| Crystal | Space group | Functional | Density of states within about 0.2 eV of the Fermi level [states/eV per atom] |
|---|---|---|---|
| monoclinic Ru3Ni2Al5 | P2/m | DFT-r2SCAN | 0.212 |